{"compound": "MnNi3", "space_group": "Pm-3m", "system": "biaxial ε∥ = +1.6%, (110) plane", "method": "DFT (LDA)", "remark": "doubtful", "N(EF) [states/eV per atom]": 1.515}
{"compound": "Si4GeSn3", "space_group": "Cm", "method": "DFT (LDA)", "volume [Å3/atom]": 24}
{"compound": "ordered InP0.25As0.75", "space_group": "Pc", "method": "PET-MAD-S 1.6 (machine-learned potential)", "polycrystalline shear modulus in the Voigt-Reuss-Hill approximation [GPa]": 25.17, "Young's modulus (Voigt–Reuss–Hill average) [GPa]": 65.91, "maximum zone-centre vibrational frequency of the computational cell [cm^-1]": 303.6, "energy relative to the ordered Pmm2 structure [meV atom⁻¹]": 0.060}
{"compound": "Fe2Co3Pt7Cu2", "space_group": "P4mm", "method": "SevenNet-0 (machine-learned potential)", "polycrystalline shear modulus in the Voigt-Reuss-Hill approximation [GPa]": 58.39, "Young's modulus (Voigt–Reuss–Hill average) [GPa]": 159.0, "elastic modulus C11 [GPa]": 287.4, "elastic modulus C12 [GPa]": 139.8, "elastic modulus C13 [GPa]": 153.6, "elastic modulus C33 [GPa]": 249.9}
{"compound": "CdTaO3", "space_group": "Pm-3m", "method": "DFT (PBE)", "crystal density [g cm⁻³]": 8.671, "mean NN distance [angstrom]": 2.181, "a [angstrom]": 4.028, "average Cd-site bond length (12 nearest neighbors) [angstrom]": 2.849}
{"compound": "HfSnO4", "space_group": "P4/mmm", "method": "DFT (LDA)", "volume [Å3/atom]": 11}
{"compound": "Y2InAlN4", "space_group": "P3m1", "method": "DFT (PBEsol)", "volume [Å3/atom]": 15}
{"compound": "LiH2N", "space_group": "I-4", "system": "external pressure of 2 GPa", "method": "r2SCAN+rVV10", "electron band mass [m_0]": 0.56}
{"compound": "Ni2Cu3Al3", "space_group": "C2/m", "system": "+1.5% biaxial strain in the (010) plane", "method": "DFT (LDA)", "computed band gap [eV]": 0.0}
{"compound": "Hg4Se3Te", "space_group": "Cm", "method": "DFT (PBEsol)", "volume [Å3/atom]": 29}
{"compound": "ordered Ga0.2Al0.8P", "space_group": "Imm2", "method": "LAK", "remark": "doubtful", "electron band mass [m_0]": 0.36}
{"compound": "Cu2NiBi", "space_group": "Fm-3m", "method": "DFT (PBEsol)", "crystal density [g cm⁻³]": 10.99, "mean NN distance [angstrom]": 2.685, "a [angstrom]": 6.201, "average Bi-site bond length (8 nearest neighbors) [angstrom]": 2.685}